According to DFT (r2SCAN), neutral V(Hf) in a sheet of Hf2TiTe6 (27 atoms per supercell, pure elements as reference) has a defect formation energy of 5.1 eV.
At the PET-OMat-S (machine-learned potential) level, P(N) in Zr2InN (No. 194) (sublattice concentration 1/8) shows an energy of substitution of 1.7 eV.
At the DFT (r2SCAN) level, K3Rb2AuO2Te (P-4m2) shows a cell volume per atom of 32 Å^3/atom.
According to PBEsol+DMFT, a WCr(001) slab (No. 74) (12.8 Å thick) has a maximum PM-phase persistent d-shell moment of 0.370 μ_B, a highest instantaneous on-site magnetic moment of the d electrons of 2.021 μ_B and a quasiparticle mass enhancement factor m*/mb of 1.210.
At the DFT (PBEsol) level, ZrTa2NbN4 (No. 99) shows a density of electronic states g(E) within roughly 0.2 eV on either side of the Fermi level of 0.404 states/eV per atom, an isotropic shear modulus μ (Hill approximation) of 151.0 GPa, a VRH-averaged elastic modulus E of 392.3 GPa, an elastic stiffness coefficient c11 of 535.0 GPa, an elastic stiffness coefficient c12 of 313.3 GPa and an elastic stiffness coefficient c13 of 157.8 GPa.
According to vdW-DF3-opt2, Bi(Ge) (next to 1 C) in ordered Ge0.4Si0.6C (No. 1) (sublattice concentration 1/8) has a density of electronic states g(E) within roughly 0.4 eV on either side of the Fermi level of 0.154 states/eV per atom.
According to DFT (r2SCAN), Ti(Al) (site 1 of 3) in ordered Ga0.25Al0.75Sb (No. 9) (sublattice concentration 1/12) has a total spin magnetic moment of the cell of 1 μ_B and a largest local magnetic moment (spin contribution) of 0.954 μ_B.
At the DFT (PBEsol) level, Pd6Sn2P (No. 157) shows a density of electronic states g(E) within roughly 0.4 eV on either side of the Fermi level of 0.270 states/eV per atom.
According to DFT (PBEsol), FeNi4Al3 (No. 65) (remark: not the ground state; doubtful: the cell and its end members may not have kept one structure) has a mixing energy relative to Fe5Al3 and Ni5Al3 in the Cmmm structure of 27.67 meV per atom.
According to DFT (r2SCAN), Ti(Nb) (8-fold site) in NaNb3O8 (No. 72) (sublattice concentration 1/6) has an energy of substitution of 2.1 eV.
According to optPBE-vdW, ordered Cd2SnSe0.5S3.5 (No. 6) (remark: doubtful: it includes the strain energy of another functional's geometry) has a formation energy of -0.6 eV atom⁻¹.
According to DFT (LDA), ordered HfSi0.5Ge0.5 (No. 123) has a Debye temperature from elastic wave velocities of 281.0 K.
At the MACE-MPA-0 (machine-learned potential) level, C(N) (next to 4 Sc and 2 Y) in ordered YSc2.5Al0.5N4 (No. 12) (sublattice concentration 1/16) shows an energy of substitution of 3.5 eV.
According to optB88-vdW, an Ag2GeTe3(010) slab (No. 44) (13.1 Å thick) has a calculated VBM–CBM gap of 0.0 eV. As measured, bulk Ag2GeTe3 (phase not stated) has a band gap of 0.25 eV (thermal gap, transport).
At the DFT (r2SCAN) level, a neutral H interstitial in Ti4MoSi3 (Cmmm) (32-atom cell) shows a density of electronic states g(E) within roughly 0.4 eV on either side of the Fermi level of 0.696 states/eV per atom.
At the DFT (r2SCAN) level, L13 Pt3Cu shows an a-axis lattice constant of 5.446 angstrom, a b of 7.734 angstrom and a lattice parameter c of 2.747 angstrom.
At the DFT (LDA) level, the (101) surface of B11 TiAg (P4/nmm) (13.5 Å film) (remark: doubtful: it includes the strain energy of another functional's geometry) shows an E_surf of 2.0 J/m^2.
According to DFT (PBEsol), Na3Li2SbO5 (No. 8) has a cell volume per atom of 12 Å^3/atom.
According to mBEEF, Au(Hg) in K2HgSnSe4 (No. 121) (sublattice concentration 1/4) has a calculated maximum gap around the Fermi energy of 1.351 eV and a calculated energy gap between occupied and unoccupied states of 0.000 eV. In the lab, undoped K2HgSnSe4 (tetragonal) shows a band gap of 2.01 eV.
At the DFT (PBEsol) level, Hf(Cu) in Cu2Al3 (No. 164) (sublattice concentration 1/12) (remark: doubtful) shows an energy of substitution of 1.7 eV.
According to SevenNet-0 (machine-learned potential), Nb(Al) in MoAl12 (No. 204) (sublattice concentration 1/48) has an energy of substitution of -1.2 eV.
At the WC level, Ag2Hg6BiSbO12 (No. 148) (remark: doubtful: the gap is so narrow that the bands may be inverted) shows an orientationally averaged effective hole mass (harmonic average) of 1.571 m0.
According to hybrid DFT (HSE06), a La2NiAgZn(001) slab (No. 11) (13.8 Å thick) has a calculated VBM–CBM gap of 0.0 eV.
At the DFT (r2SCAN) level, Lu(Sc) in Sc3O (No. 167) (sublattice concentration 1/24) shows a density of electronic states g(E) within roughly 0.4 eV on either side of the Fermi level of 1.015 states/eV per atom.